Computed values

Q: What does DFT-PBEsol give for manganese monosilicide (space group Pm-3m)?
A: The elastic constant C44 is 140.5 GPa, the Poisson's ratio (Hill average) is 0.290, the longitudinal speed of sound in a polycrystal is 7.933 km/s, the transverse speed of sound in a polycrystal is 4.313 km/s and the elastic Debye temperature is 652.3 K.
In experiments on MnSi (phase not stated), the Debye temperature is 660 K (from elastic constants, calculated from measured elastic constants).